Relaxed structures from a DFT study of IrF6 adsorbed on Ir(211) precovered with 3.7 B per nm²

They can include metastable forms and reference structures, such as a clean host or a free molecule. Learned potentials proposed many of the starting structures, and made any amorphous part.

A slab (B4F6Ir73), relaxed in rev-vdW-DF2 with the first 36 atoms held:
83
Lattice="10.5678 0 0 -2.1136 10.3543 0 0 0 25" pbc="T T F"
Ir 9.511 0.863 6
Ir 7.397 2.589 6
Ir 5.284 4.314 6
Ir 3.17 6.04 6
Ir 1.057 7.766 6
Ir -1.057 9.492 6
Ir 3.523 0 6.788
Ir 1.409 1.726 6.788
Ir -0.705 3.451 6.788
Ir 7.75 5.177 6.788
Ir 5.636 6.903 6.788
Ir 3.523 8.629 6.788
Ir 5.988 0.863 7.575
Ir 3.875 2.589 7.575
Ir 1.761 4.314 7.575
Ir -0.352 6.04 7.575
Ir 8.102 7.766 7.575
Ir 5.988 9.492 7.575
Ir 0 0 8.363
Ir 8.454 1.726 8.363
Ir 6.341 3.451 8.363
Ir 4.227 5.177 8.363
Ir 2.114 6.903 8.363
Ir 0 8.629 8.363
Ir 2.466 0.863 9.151
Ir 0.352 2.589 9.151
Ir 8.806 4.314 9.151
Ir 6.693 6.04 9.151
Ir 4.579 7.766 9.151
Ir 2.466 9.492 9.151
Ir 7.045 0 9.938
Ir 4.932 1.726 9.938
Ir 2.818 3.451 9.938
Ir 0.705 5.177 9.938
Ir -1.409 6.903 9.938
Ir 7.045 8.629 9.938
Ir 9.496 0.837 10.702
Ir 7.376 2.568 10.702
Ir 5.265 4.297 10.684
Ir 3.156 6.02 10.699
Ir 1.04 7.748 10.699
Ir -1.07 9.47 10.684
Ir 1.384 1.698 11.458
Ir 9.821 3.399 11.492
Ir 7.728 5.147 11.458
Ir 5.619 6.881 11.457
Ir 3.494 8.593 11.484
Ir 1.392 10.333 11.457
Ir 1.749 4.301 12.231
Ir -0.363 6.025 12.231
Ir 6.004 0.851 12.266
Ir 3.883 2.59 12.251
Ir 8.102 7.774 12.251
Ir 5.974 9.505 12.266
Ir 0.012 0.018 13.154
Ir 6.356 3.467 13.153
Ir 4.28 5.2 13.155
Ir 2.167 6.969 13.223
Ir 0.011 8.685 13.155
Ir 8.473 1.748 13.29
Ir 2.43 0.845 13.771
Ir 0.387 2.602 13.802
Ir 8.812 4.351 13.802
Ir 6.683 6.002 13.771
Ir 4.632 7.796 13.801
Ir 2.485 9.549 13.801
Ir 4.855 1.711 14.506
Ir 2.814 3.363 14.547
Ir 9.073 6.881 14.547
Ir 7.046 8.55 14.506
Ir 0.686 5.155 14.594
B 2.776 5.427 14.555
B 0.535 7.257 14.555
Ir 7.06 0.018 14.706
B 9.319 0.341 14.845
B 6.924 2.296 14.845
F 9.726 0.746 16.127
F 7.24 2.775 16.127
F 4.428 9.737 16.627
Ir 7.805 0.931 17.224
F 8.886 2.255 18.012
F 6.27 1.323 18.244
F 6.382 9.859 18.244

A slab (B4F6Ir73), relaxed in rev-vdW-DF2 with the first 36 atoms held:
83
Lattice="10.5678 0 0 -2.1136 10.3543 0 0 0 25" pbc="T T F"
Ir 9.511 0.863 6
Ir 7.397 2.589 6
Ir 5.284 4.314 6
Ir 3.17 6.04 6
Ir 1.057 7.766 6
Ir -1.057 9.492 6
Ir 3.523 0 6.788
Ir 1.409 1.726 6.788
Ir -0.705 3.451 6.788
Ir 7.75 5.177 6.788
Ir 5.636 6.903 6.788
Ir 3.523 8.629 6.788
Ir 5.988 0.863 7.575
Ir 3.875 2.589 7.575
Ir 1.761 4.314 7.575
Ir -0.352 6.04 7.575
Ir 8.102 7.766 7.575
Ir 5.988 9.492 7.575
Ir 0 0 8.363
Ir 8.454 1.726 8.363
Ir 6.341 3.451 8.363
Ir 4.227 5.177 8.363
Ir 2.114 6.903 8.363
Ir 0 8.629 8.363
Ir 2.466 0.863 9.151
Ir 0.352 2.589 9.151
Ir 8.806 4.314 9.151
Ir 6.693 6.04 9.151
Ir 4.579 7.766 9.151
Ir 2.466 9.492 9.151
Ir 7.045 0 9.938
Ir 4.932 1.726 9.938
Ir 2.818 3.451 9.938
Ir 0.705 5.177 9.938
Ir -1.409 6.903 9.938
Ir 7.045 8.629 9.938
Ir 9.497 0.842 10.702
Ir 7.38 2.571 10.702
Ir 5.266 4.297 10.681
Ir 3.153 6.016 10.697
Ir 1.037 7.744 10.697
Ir -1.071 9.471 10.681
Ir 1.387 1.702 11.464
Ir 9.83 3.41 11.488
Ir 7.731 5.151 11.464
Ir 5.61 6.877 11.46
Ir 3.488 8.586 11.481
Ir 1.389 10.324 11.46
Ir 5.994 0.854 12.241
Ir 5.979 9.496 12.241
Ir 3.883 2.589 12.254
Ir 1.747 4.298 12.254
Ir -0.366 6.023 12.254
Ir 8.101 7.774 12.253
Ir 0.008 0.021 13.145
Ir 6.36 3.464 13.145
Ir 4.284 5.189 13.148
Ir 0 8.687 13.148
Ir 2.16 6.96 13.202
Ir 8.487 1.766 13.268
Ir 2.447 0.844 13.773
Ir 0.385 2.597 13.8
Ir 8.808 4.348 13.8
Ir 6.678 6.017 13.773
Ir 4.628 7.797 13.814
Ir 2.487 9.545 13.814
Ir 4.902 1.694 14.509
B 2.758 5.408 14.509
B 0.52 7.236 14.509
Ir 7.02 8.593 14.509
Ir 7.045 0 14.551
Ir 2.847 3.34 14.561
Ir 9.044 6.909 14.561
Ir 0.687 5.156 14.683
B 9.278 0.378 14.878
B 6.969 2.264 14.878
F 9.879 0.861 16.042
F 7.322 2.948 16.042
F 0.078 4.41 16.495
Ir 9.351 2.824 17
F 8.277 1.508 17.834
F 0.362 2.41 17.941
F 8.63 4.288 17.942
